Compound, Space group, Case, Method, Remark, Result
Pt4Cu5, I4/mmm, "(001) surface plane, 5.7 Å film", r2SCAN+SOC, doubtful: it includes the strain energy of another functional's geometry, surface energy 2.02 J/m²
La3Pt2NiIn3, P-62m, "(10-10) surface plane, 13.1 Å film", LDA, -, density of states within about 0.2 eV of the Fermi level 0.850 states/eV per atom
BaIrIn4, Pmma, "germanium-on-indium substitution (Ge_In) (next to 2 Ir), 1 in 16", r2SCAN+SOC, doubtful: it includes the strain energy of another functional's geometry, substitution energy 0.07 eV
TiRh3, Pm-3m, "Sr substituting for Rh, 1 in 24", r²SCAN, -, lattice constant a 3.863 Å; mean distance from the doped site to its 12 nearest neighbours 2.870 Å; change in volume per atom 3.360 %